Simulation summary

| Crystal | Space group | Method | Remark | Result |
|---|---|---|---|---|
| K2TlAgH4 | Imm2 | DFT (PBEsol) | - | formation energy -0.10 eV per atom |
| V3Co13 | Amm2, no. 38 | DFT (PBEsol) | doubtful | density of states N(E) averaged over approximately E_F ± 0.4 eV 1.284 states/eV per atom; spin polarization ratio near the Fermi energy -23.86 %; largest atomic spin magnetic moment 1.358 μ_B |